First-principles data

BaAg₈Te₆ (barium silver telluride) (R3̄) by PBEsol => lattice constant a 7.535 Å, c lattice constant 24.86 Å
Ba₇SrPb₂Te₁₀ (barium strontium lead telluride) (Amm2) by HSE06 => calculated band gap 2.0 eV
AgZnGa (P3m1), Ge substituting for Ga, 1 in 9 by WC (remark: doubtful) => density of electronic states g(E) within roughly 0.4 eV on either side of the Fermi level 0.336 states/eV per atom
FeNi₇ intermetallic (P4/mmm), neutral vacant Fe site (Vac_Fe), 32-atom simulation cell, Fe-rich chemical potentials by PBEsol => E_form 2.0 eV
HfTi₃Ni₄Si₄ (hafnium titanium nickel silicide) (P4̄3m), neutral vacant Ti site (Vac_Ti), 24-atom cell, chemical potentials of the pure elements by vdW-DF-C09 (remark: doubtful: it includes the strain energy of another functional's geometry) => E_form 5.2 eV
LaYNi₄Ga₂ intermetallic (P6̄m2), substitutional Zn on the Ni site (Zn_Ni) (next to 3 Ga, 1 La, 3 Ni and 3 Y), 1 of 16 replaced by HSE06 => substitutional energy 0.3 eV
InGa4NAs4 (R3m) by HISS => calculated band gap 0.2 eV
(100)-oriented Sc₃GeN surface (P4/mbm), thickness t = 12.2 Å by PBEsol => density of electronic states g(E) within roughly 0.2 eV on either side of the Fermi level 0.961 states/eV per atom
Ba₂OHI, slab model of the (100) surface, with a thickness of about 12 Å, orientation given in the ordered crystal's own axes by WC => CBM depth below vacuum 0.9 eV
La₂Y₄LiAg₅ intermetallic (I4/mmm) by PET-OMat-S (machine-learned potential) => incompressibility 51 GPa
Nb8Se3S (I4mm) by HSE06+D3(BJ) => ΔHf -0.7 eV/atom
CrAs₂ (chromium arsenide) (C2/m), (100) facet, thickness t = 7.6 Å by PBEsol => vacuum work function 4.7 eV